Calculated properties

Q: What does transition-state theory on r2SCAN+rVV10 (no better than guessing on published processes) give for the initial uptake of HfCl4 after the inhibitor benzotriazole (100 Pa; a full layer wherever it stays) on bare W(110) versus amorphous Si3N4 with 4.3 NH2 and 4.3 NH per nm² (precursor at 10 Pa) (remark: this method missed its lab check on sticking probabilities; first steps on ideal surfaces, not a film's selectivity; one patch of a glass that a learned potential made; the slab has a lower form; this approach missed its lab check on selectivity; uptake on Si3N4 is rough; uptake on W(110) may be too high)?
A: The log10 of the uptake selectivity for W(110) over Si3N4 (ratio of rates) at 150 °C is 21.2 and the log10 of the uptake selectivity for W(110) over Si3N4 (ratio of rates) at 250 °C is 18.0.